harmonic transition-state theory on r2SCAN+rVV10//rev-vdW-DF2 predicts that the reaction IrCp(CO)2* → Ir(cyclo[CCHCHCHCH])(CO)2* + H* on Ir(211) (remark: the same calculation in rev-vdW-DF2 missed its lab check on barriers; a pose with a barely broken bond is lower; it probably has a faster way to split) has a log10 of the forward rate constant in s⁻¹ (200 °C) of 7.6, a log10 of the forward rate constant in s⁻¹ (300 °C) of 8.8 and a log10 of the forward rate constant in s⁻¹ (400 °C) of 9.6.
harmonic transition-state theory on r2SCAN+rVV10//rev-vdW-DF2 gives the elementary step CH₂C(C)O* + * → CHC(C)O* + H* on Rh(211) (remark: the same calculation in rev-vdW-DF2 missed its lab check on barriers; the slab's lower magnetic state isn't used) a log10 of the forward rate constant in s⁻¹ (200 °C) of 6.3, a log10 of the forward rate constant in s⁻¹ (300 °C) of 7.6, a log10 of the forward rate constant in s⁻¹ (400 °C) of 8.6 and a log10 of the backward rate constant in s⁻¹ (300 °C, per site at unit coverages) of 6.6.
harmonic transition-state theory on RPBE//rev-vdW-DF2 predicts that F atom transfer from adsorbed CC(O)CC(CF₃)O to the Al-terminated θ-CuAl₂(001) surface, leaving CC(O)CC(CF₂)O* (remark: the surface itself rearranges) has a log10 of the forward rate constant in s⁻¹ (200 °C) of 8.0, a log10 of the forward rate constant in s⁻¹ (300 °C) of 8.7, a log10 of the forward rate constant in s⁻¹ (400 °C) of 9.3 and a log10 of the backward rate constant in s⁻¹ (300 °C, per site at unit coverages) of -1.2.
harmonic transition-state theory on RPBE//rev-vdW-DF2 gives cyclo[CCH₂CH₂CHCHCH₂CH₂CH]* + O* → cyclo[CCCH₂CH₂CHCHCH₂CH₂]* + OH* on Ru(0001) a log10 of the forward rate constant in s⁻¹ (200 °C, per site at unit coverages) of 2.2, a log10 of the forward rate constant in s⁻¹ (300 °C, per site at unit coverages) of 4.2, a log10 of the forward rate constant in s⁻¹ (400 °C, per site at unit coverages) of 5.6 and a log10 of the backward rate constant in s⁻¹ (300 °C, per site at unit coverages) of 4.7.
harmonic transition-state theory on r2SCAN+rVV10//rev-vdW-DF2 gives the reaction SiClI* → SiCl* + I* on Ru/Si-terminated CsCl-type RuSi(110) (remark: the same calculation in rev-vdW-DF2 missed its lab check on barriers) a log10 of the forward rate constant in s⁻¹ (200 °C) of 11.9, a log10 of the forward rate constant in s⁻¹ (300 °C) of 12.0, a log10 of the forward rate constant in s⁻¹ (400 °C) of 12.0 and a log10 of the backward rate constant in s⁻¹ (300 °C, per site at unit coverages) of 7.8.
harmonic transition-state theory on RPBE//rev-vdW-DF2 predicts that HfCl₄(ads) → HfCl₃(ads) + Cl(ads) on HfN(100) with mixed Hf/N termination (remark: the program warned about an electronic state) has a log10 of the forward rate constant in s⁻¹ (200 °C) of 0.8, a log10 of the forward rate constant in s⁻¹ (300 °C) of 3.0, a log10 of the forward rate constant in s⁻¹ (400 °C) of 4.5, a log10 of the backward rate constant in s⁻¹ (300 °C, per site at unit coverages) of 6.6 and a log10 of the reaction probability per collision from the gas (300 °C) of 0.0.
harmonic transition-state theory on optB88-vdW//rev-vdW-DF2 predicts that the reaction CH3CH(C)NCHCNC(CH2)CH2* → CH3CH(C)NCHCNC(CH)CH2* + H* on Ni(111) (remark: the same calculation in rev-vdW-DF2 missed its lab check on barriers) has a log10 of the forward rate constant in s⁻¹ (200 °C) of 2.0, a log10 of the forward rate constant in s⁻¹ (300 °C) of 4.0, a log10 of the forward rate constant in s⁻¹ (400 °C) of 5.5 and a log10 of the backward rate constant in s⁻¹ (300 °C, per site at unit coverages) of 7.6.
harmonic transition-state theory on r2SCAN+rVV10//rev-vdW-DF2 gives the reaction Co(tmeda)* → Co(CH3N(CH2)CH2CH2N(CH3)CH3)* + H* on Co/Si-terminated CoSi(100) (tmeda: tetramethylethylenediamine) (remark: the same calculation in rev-vdW-DF2 missed its lab check on barriers; the slab's lower magnetic state isn't used) a log10 of the forward rate constant in s⁻¹ (200 °C) of 8.6, a log10 of the forward rate constant in s⁻¹ (300 °C) of 9.2, a log10 of the forward rate constant in s⁻¹ (400 °C) of 9.7 and a log10 of the backward rate constant in s⁻¹ (300 °C, per site at unit coverages) of 6.9.
harmonic transition-state theory on optB88-vdW//rev-vdW-DF2 gives Si₂Cl₆_ads → 2 SiCl₃_ads on TiSi(210) (Si termination, b < c < a) (remark: the same calculation in rev-vdW-DF2 missed its lab check on barriers; DFT didn't follow the whole path) a log10 of the forward rate constant in s⁻¹ (200 °C) of 8.8, a log10 of the forward rate constant in s⁻¹ (300 °C) of 9.5, a log10 of the forward rate constant in s⁻¹ (400 °C) of 10.0, a log10 of the backward rate constant in s⁻¹ (300 °C, per site at unit coverages) of -9.5 and a log10 of the reaction probability per collision from the gas (300 °C) of 0.0.
harmonic transition-state theory on RPBE//rev-vdW-DF2 predicts that the reaction CH3NCH* → CH3N* + CH* on Al/Co-terminated CoAl(110) has a log10 of the forward rate constant in s⁻¹ (200 °C) of 1.6, a log10 of the forward rate constant in s⁻¹ (300 °C) of 3.6, a log10 of the forward rate constant in s⁻¹ (400 °C) of 5.1 and a log10 of the backward rate constant in s⁻¹ (300 °C, per site at unit coverages) of 1.8.
harmonic transition-state theory on rev-vdW-DF2 predicts that SiH₃SiH₂SiH₂ dissociation into SiH₃SiH₂ and SiH₂ on the Si-terminated (011) surface of MnP-type RhSi (lattice axes b < a < c) (remark: this method missed its lab check on barriers; the saddle has no imaginary mode on a rigid slab) has a log10 of the forward rate constant in s⁻¹ (200 °C) of 7.6, a log10 of the forward rate constant in s⁻¹ (300 °C) of 8.6 and a log10 of the forward rate constant in s⁻¹ (400 °C) of 9.3.
harmonic transition-state theory on rev-vdW-DF2 predicts that the reaction CpH* → (Cp)* + H* on Sc/Si-terminated ScSi(010) (axes c < a < b) (remark: this method missed its lab check on barriers) has a log10 of the forward rate constant in s⁻¹ (200 °C) of 11.2, a log10 of the forward rate constant in s⁻¹ (300 °C) of 11.5, a log10 of the forward rate constant in s⁻¹ (400 °C) of 11.7, a log10 of the backward rate constant in s⁻¹ (300 °C, per site at unit coverages) of 2.3 and a log10 of the reaction probability per collision from the gas (300 °C) of 0.0.
harmonic transition-state theory on RPBE//rev-vdW-DF2 gives the reaction Mo(PhMe)2* → Mo(PhMe)* + PhMe* on Mo(110) (remark: the path may rise further; only an estimate, as no saddle converged) a log10 of the forward rate constant in s⁻¹ (200 °C) of 1.0, a log10 of the forward rate constant in s⁻¹ (300 °C) of 2.9, a log10 of the forward rate constant in s⁻¹ (400 °C) of 4.2, a log10 of the backward rate constant in s⁻¹ (300 °C, per site at unit coverages) of -16.9 and a log10 of the reaction probability per collision from the gas (300 °C) of -14.4.
harmonic transition-state theory on rev-vdW-DF2 gives the reaction Ni(EtCp)* → Ni* + (EtCp)* on Si-terminated NiSi2(111) (remark: this method missed its lab check on barriers) a log10 of the forward rate constant in s⁻¹ (200 °C) of 5.7, a log10 of the forward rate constant in s⁻¹ (300 °C) of 6.9, a log10 of the forward rate constant in s⁻¹ (400 °C) of 7.8 and a log10 of the backward rate constant in s⁻¹ (300 °C, per site at unit coverages) of 9.3.
harmonic transition-state theory on rev-vdW-DF2 gives the reaction SiI3OCH3* → CH3O* + SiI3* on Si-terminated NbSi2(10-12) (remark: this method missed its lab check on barriers; the path may rise further; a lower path, on which other bonds change too, may exist; only an estimate, as no saddle converged; further bonds break past the saddle) a log10 of the forward rate constant in s⁻¹ (200 °C) of 10.6, a log10 of the forward rate constant in s⁻¹ (300 °C) of 11.0, a log10 of the forward rate constant in s⁻¹ (400 °C) of 11.3, a log10 of the backward rate constant in s⁻¹ (300 °C, per site at unit coverages) of -0.6 and a log10 of the reaction probability per collision from the gas (300 °C) of -0.6.
harmonic transition-state theory on rev-vdW-DF2 predicts that the reaction CHCHC(CHC)CHCH* + O* → CHCHC(CHC)CHC* + OH* on Co(0001) (remark: this method missed its lab check on barriers) has a log10 of the forward rate constant in s⁻¹ (200 °C, per site at unit coverages) of 1.0, a log10 of the forward rate constant in s⁻¹ (300 °C, per site at unit coverages) of 3.1, a log10 of the forward rate constant in s⁻¹ (400 °C, per site at unit coverages) of 4.7 and a log10 of the backward rate constant in s⁻¹ (300 °C, per site at unit coverages) of 5.5.
harmonic transition-state theory on RPBE//rev-vdW-DF2 gives dissociation of adsorbed SiBr₂I into SiBrI* and Br* on Si-terminated t-MoSi₂(112) (tetragonal) (remark: the saddle has no imaginary mode on a rigid slab) a log10 of the forward rate constant in s⁻¹ (200 °C) of 8.7, a log10 of the forward rate constant in s⁻¹ (300 °C) of 9.4, a log10 of the forward rate constant in s⁻¹ (400 °C) of 9.8 and a log10 of the backward rate constant in s⁻¹ (300 °C, per site at unit coverages) of 6.6.
harmonic transition-state theory on RPBE//rev-vdW-DF2 predicts that the elementary step CH₃N(CH₃)CH₂C(CH₂)O* + * → CH₃N(CH₂)CH₂C(CH₂)O* + H* on Cu(111) has a log10 of the forward rate constant in s⁻¹ (200 °C) of 4.0, a log10 of the forward rate constant in s⁻¹ (300 °C) of 5.5, a log10 of the forward rate constant in s⁻¹ (400 °C) of 6.6 and a log10 of the backward rate constant in s⁻¹ (300 °C, per site at unit coverages) of 13.1.
harmonic transition-state theory on RPBE//rev-vdW-DF2 predicts that the reaction Al(CH3CH(CH2)CH3)3* + ScCp2Cl* → Al(CH3CH(CH2)CH3)3Cl* + ScCp2* on Al/Sc-terminated Al3Sc(111) (remark: the path may rise further; only an estimate, as no saddle converged) has a log10 of the forward rate constant in s⁻¹ (200 °C, per site at unit coverages) of 4.4, a log10 of the forward rate constant in s⁻¹ (300 °C, per site at unit coverages) of 5.9, a log10 of the forward rate constant in s⁻¹ (400 °C, per site at unit coverages) of 6.9 and a log10 of the backward rate constant in s⁻¹ (300 °C, per site at unit coverages) of 11.6.
harmonic transition-state theory on r2SCAN+rVV10//rev-vdW-DF2 gives SiBrN(CH₃)₂* → N(CH₃)₂* + SiBr* on Si-terminated TaSi₂(10-12) (remark: the same calculation in rev-vdW-DF2 missed its lab check on barriers) a log10 of the forward rate constant in s⁻¹ (200 °C) of 8.3, a log10 of the forward rate constant in s⁻¹ (300 °C) of 9.1, a log10 of the forward rate constant in s⁻¹ (400 °C) of 9.7 and a log10 of the backward rate constant in s⁻¹ (300 °C, per site at unit coverages) of 6.8.
harmonic transition-state theory on r2SCAN+rVV10//rev-vdW-DF2 predicts that the reaction Ni(dmap)* → Ni(CH3N(CH3)CH2C(CH3)O)* + H* on Ni/Si-terminated NiSi(010) (axes b < a < c) (dmap: 1-dimethylamino-2-propoxide) (remark: the same calculation in rev-vdW-DF2 missed its lab check on barriers; the barrier may be too low, as DFT didn't follow the whole path) has a log10 of the forward rate constant in s⁻¹ (200 °C) of -2.2, a log10 of the forward rate constant in s⁻¹ (300 °C) of 0.5, a log10 of the forward rate constant in s⁻¹ (400 °C) of 2.4 and a log10 of the backward rate constant in s⁻¹ (300 °C, per site at unit coverages) of 0.6.
harmonic transition-state theory on rev-vdW-DF2 gives the reaction Ti(CH3)2Cp2* + H* → Ti(CH3)Cp2* + CH4* on Si-terminated C54-TiSi2(111) (remark: this method missed its lab check on barriers) a log10 of the forward rate constant in s⁻¹ (200 °C, per site at unit coverages) of 2.5, a log10 of the forward rate constant in s⁻¹ (300 °C, per site at unit coverages) of 4.3, a log10 of the forward rate constant in s⁻¹ (400 °C, per site at unit coverages) of 5.6 and a log10 of the backward rate constant in s⁻¹ (300 °C, per site at unit coverages) of -6.1.
harmonic transition-state theory on rev-vdW-DF2 gives CH₂CC* → CH₂C* + C* on the Mo/N-terminated β-Mo₂N(001) surface (remark: this method missed its lab check on barriers; the program warned about an electronic state) a log10 of the forward rate constant in s⁻¹ (200 °C) of -3.6, a log10 of the forward rate constant in s⁻¹ (300 °C) of -0.5 and a log10 of the forward rate constant in s⁻¹ (400 °C) of 1.7.
harmonic transition-state theory on rev-vdW-DF2 gives the elementary step SiN(CH₃)₂* + * → N(CH₃)₂* + Si* on W(110) (remark: this method missed its lab check on barriers) a log10 of the forward rate constant in s⁻¹ (200 °C) of 7.6, a log10 of the forward rate constant in s⁻¹ (300 °C) of 8.3, a log10 of the forward rate constant in s⁻¹ (400 °C) of 8.9 and a log10 of the backward rate constant in s⁻¹ (300 °C, per site at unit coverages) of 6.2.
harmonic transition-state theory on optB88-vdW//rev-vdW-DF2 predicts that N(CH₃)₃(ads) → CH₃N(CH₂)CH₃(ads) + H(ads) on NiAl(110) with mixed Al/Ni termination (remark: the same calculation in rev-vdW-DF2 missed its lab check on barriers) has a log10 of the forward rate constant in s⁻¹ (200 °C) of -1.0, a log10 of the forward rate constant in s⁻¹ (300 °C) of 1.4, a log10 of the forward rate constant in s⁻¹ (400 °C) of 3.1, a log10 of the backward rate constant in s⁻¹ (300 °C, per site at unit coverages) of 5.6 and a log10 of the reaction probability per collision from the gas (300 °C) of -6.5.
harmonic transition-state theory on r2SCAN+rVV10//rev-vdW-DF2 predicts that the reaction SiH3N(C(CH3)(NCH3))(CH3)* → SiH2N(C(CH3)(NCH3))(CH3)* + H* on Si-terminated CoSi2(111) (remark: the same calculation in rev-vdW-DF2 missed its lab check on barriers; the saddle is mainly another motion than the bond's breaking) has a log10 of the forward rate constant in s⁻¹ (200 °C) of 7.8, a log10 of the forward rate constant in s⁻¹ (300 °C) of 8.6, a log10 of the forward rate constant in s⁻¹ (400 °C) of 9.1, a log10 of the backward rate constant in s⁻¹ (300 °C, per site at unit coverages) of -7.4 and a log10 of the reaction probability per collision from the gas (300 °C) of -0.4.
harmonic transition-state theory on r2SCAN+rVV10//rev-vdW-DF2 predicts that the elementary step CHC* → CH* + C* on Mo₃Si(110) with Si termination (remark: the same calculation in rev-vdW-DF2 missed its lab check on barriers) has a log10 of the forward rate constant in s⁻¹ (200 °C) of -4.3, a log10 of the forward rate constant in s⁻¹ (300 °C) of -1.2, a log10 of the forward rate constant in s⁻¹ (400 °C) of 1.0 and a log10 of the backward rate constant in s⁻¹ (300 °C, per site at unit coverages) of 6.4.
harmonic transition-state theory on rev-vdW-DF2 gives the reaction Ta((CH3)3CNH)(NH3)* → Ta((CH3)3CN)(NH3)* + H* on N-terminated ε-TaN(10-11) (remark: this method missed its lab check on barriers; the barrier may be too low, as DFT didn't follow the whole path) a log10 of the forward rate constant in s⁻¹ (200 °C) of 6.5, a log10 of the forward rate constant in s⁻¹ (300 °C) of 7.7, a log10 of the forward rate constant in s⁻¹ (400 °C) of 8.6 and a log10 of the backward rate constant in s⁻¹ (300 °C, per site at unit coverages) of -1.0.
harmonic transition-state theory on r2SCAN+rVV10//rev-vdW-DF2 predicts that the decomposition of adsorbed SiIOC(CH₃)(CHC(CH₃)(O)) to adsorbed SiOC(CH₃)(CHC(CH₃)(O)) and an adsorbed iodine atom on the silicon-terminated (011) surface of IrSi (indexed with b < a < c) (remark: the same calculation in rev-vdW-DF2 missed its lab check on barriers) has a log10 of the forward rate constant in s⁻¹ (200 °C) of 2.7, a log10 of the forward rate constant in s⁻¹ (300 °C) of 4.4, a log10 of the forward rate constant in s⁻¹ (400 °C) of 5.6 and a log10 of the backward rate constant in s⁻¹ (300 °C, per site at unit coverages) of 8.3.
harmonic transition-state theory on RPBE//rev-vdW-DF2 gives the CH₃C(CH₂)NCHCNC* → CH₃C(CH₂)NCHC* + CN* reaction on nickel-terminated δ-Ni₂Si(100) (axes b < a < c) a log10 of the forward rate constant in s⁻¹ (200 °C) of 5.9, a log10 of the forward rate constant in s⁻¹ (300 °C) of 7.2 and a log10 of the forward rate constant in s⁻¹ (400 °C) of 8.1.
harmonic transition-state theory on RPBE//rev-vdW-DF2 predicts that Al(C₂H₅)Cl* → AlCl* + C₂H₅* on Al-terminated RuAl(100) has a log10 of the forward rate constant in s⁻¹ (200 °C) of 4.7, a log10 of the forward rate constant in s⁻¹ (300 °C) of 6.1, a log10 of the forward rate constant in s⁻¹ (400 °C) of 7.1 and a log10 of the backward rate constant in s⁻¹ (300 °C, per site at unit coverages) of 8.2.